Compound  Symmetry  Theory  Remark  Result
calcium palladium silicide (Ca₂PdSi)  Amm2  r2SCAN  -  Pd 4d PDOS per atom integrated over occupied states 9.5; centre of gravity of the occupied Pd 4d states with respect to the Fermi energy -3.46 eV; Si 3p PDOS per atom integrated over occupied states 3.8; centre of gravity of the occupied Si 3p states with respect to the Fermi energy -2.18 eV
Sc₃Mg₃Pt₂ intermetallic  P-62m  r2SCAN  -  first-neighbor distance r(Sc–Pt) 2.79 Å; first-neighbor distance r(Mg–Pt) 2.95 Å
PaHBr₂  R3m  r2SCAN+rVV10  -  magnetic moment 0.50 μ_B/atom
Tm₂Tl₃SbS₆  C2/m  HSE06  4f levels left out  calculated Eg 1.37 eV